Simulation summary

When cubic MgRhRuSi (space group F-43m) is calculated with AM05 (remark: doubtful: it includes the strain energy of another functional's geometry), the energy of formation is -0.6 eV/atom.
We ran r²SCAN on In substituting for Au in Mg2PdAu4Zn (space group P4/mmm) (1 in 16) and found that its lattice constant a is 4.166 Å, its lattice constant c is 7.672 Å, its mean distance from the doped site to its 12 nearest neighbours is 2.908 Å and its change in volume per atom is 0.870 %.
When trigonal Ba2InPt4Sn (space group P-3m1) is calculated with MVS, the density of states within about 0.4 eV of the Fermi level is 0.441 states/eV per atom.
We ran r²SCAN on a Si_C^{0} center in monoclinic CSi10Sn (space group Pm) (periodic cell with 72 atoms) and found that its mean outward shift of the defect site's first shell of neighbours is 0.323 Å and its largest shift of a host atom is 0.375 Å.
We ran HSE06 on a Vac_Bi^{0} center (site 1 of 2) in tetragonal Bi2Ca2CsRb (space group P4mm) (periodic cell with 24 atoms) and found that its calculated widest gap near the Fermi level is 0.657 eV, its calculated gap between filled and empty levels is 0.000 eV, its net spin moment of the cell is 1 μB and its largest spin moment on one atom is 0.042 μB.
We ran r²SCAN on the monoclinic Ga2La3Rh4(010) surface (space group C2/m) (film 6.3 angstroms in thickness) and found that its mean distance to the nearest neighbour is 2.543 Å, its distance between the film's outermost nuclei is 4.607 Å and its shortest distance between two atoms is 2.409 Å.
We ran PBEsol+DMFT on monoclinic AgAl15Co3Ni2 (space group Cm) and found that its largest lasting moment of a d shell in the paramagnet is 0.332 μB, its largest instantaneous moment of a d shell is 1.391 μB and its mass enhancement of the quasiparticles is 1.452.
When a neutral Zn-on-Mg antisite in Ca5MgZn2 (space group Fmmm) (32-atom cell) is calculated with PBEsol, the density of states within about 0.4 eV of the Fermi level is 0.975 states/eV per atom.